DFT results

The neutral Sc vacancy in SrScAgSSe₂ (space group Cmcm) (36-atom cell) was studied in WC, where its calculated largest energy gap near the Fermi level equals 0.606 eV and its calculated highest occupied to lowest unoccupied eigenvalue gap equals 0.000 eV.